First-principles data

| compound | case | theory | remark | result |
|---|---|---|---|---|
| a Ge vacancy near the interface of SiO2 on Si0.75Ge0.25(001) strained to Si | 2.1 Å into the Si0.75Ge0.25 from interface 1, at a site bonded to 1 Ge + 3 Si | DFT-r2SCAN | one site in one model; one charge is only metastable; the defect moves or rebonds away from this site; includes a wider rearrangement of the stack; the same calculation in HSE06 missed its lab check | (+1/0) charge transition level above the VBM of Si₀.₇₅Ge₀.₂₅ -0.37 eV |
| Ge vacancy near the heterointerface of Si₀.₇₅Ge₀.₂₅ coherently grown on Si(001) | 0.7 Å into the Si0.75Ge0.25 from interface 1, at a site bonded to 4 Si | DFT-HSE06 | one site in one model; one charge is only metastable; a nearby site is lower; a lower state of another sort isn't counted; this method missed its lab check | (+2/+1) charge transition level above the VBM of Si₀.₇₅Ge₀.₂₅ -0.18 eV; (+2/+1) charge transition level below the CBM of Si₀.₇₅Ge₀.₂₅ 1.09 eV; thermodynamic charge-state transition energy (+2/+1) from the top of the silicon valence band 0.08 eV; separation of the Si conduction-band bottom from the +2/+1 charge-state transition level, E_CBM − ε 1.04 eV; (+1/0) charge transition level above the VBM of Si₀.₇₅Ge₀.₂₅ -0.18 eV; (+1/0) charge transition level below the CBM of Si₀.₇₅Ge₀.₂₅ 1.09 eV |
| Si vacancy near the interface of HfO2/SiO2 on Si0.75Ge0.25(001) strained to Si | 1.7 Å into the Si0.75Ge0.25 from interface 1, the upper (001) face of Si0.75Ge0.25 against SiO2, at a site bonded to 1 Ge + 3 Si | DFT-HSE06 | one site in one model; one charge is only metastable; a nearby site is lower; a lower state of another sort isn't counted; includes a wider rearrangement of the stack; this method missed its lab check | (+1/0) charge transition level above the VBM of Si₀.₇₅Ge₀.₂₅ -0.30 eV; (+1/0) charge transition level below the CBM of Si₀.₇₅Ge₀.₂₅ 1.21 eV; +1/0 CTL referenced to the VBM of amorphous SiO₂ 3.92 eV; E_CBM(a-SiO₂) − ε(+1/0) 3.55 eV; +1/0 CTL referenced to the VBM of amorphous HfO₂ 3.16 eV; E_CBM(a-HfO₂) − ε(+1/0) 2.40 eV |